Simulation summary

Crystal	Symmetry	Functional	Reflectance (450 nm) [%]	Reflectance (550 nm) [%]	Reflectance (633 nm) [%]	Reflectance (650 nm) [%]
orthorhombic ordered IrSn0.5Ge0.5	#59	r²SCAN	48	52	54	55
tetragonal Sc2WSi2	#127	r²SCAN	49	48	47	47
tetragonal SrAu3Sn	#107	r²SCAN	55	70	67	67
rhombohedral La3Y5S8	#166	r²SCAN	32	53	73	76
Hf4SnC2Sb	P-6m2	r²SCAN	48	45	52	53
Mo2IrPt	Pmm2	r²SCAN	61	59	56	55
hexagonal LaNi3Pt2	#191	r²SCAN	57	60	63	64
tetragonal Pd5GeSb	#123	r²SCAN	54	54	57	59
tetragonal Cu2PdGe	#119	r²SCAN	53	55	59	60
NbV3Ru2	Cmmm	r²SCAN	63	63	64	64
orthorhombic Rh5SnB2	#71	r²SCAN	50	56	57	58
orthorhombic Sc2Rh5Ga	#55	r²SCAN	55	50	47	47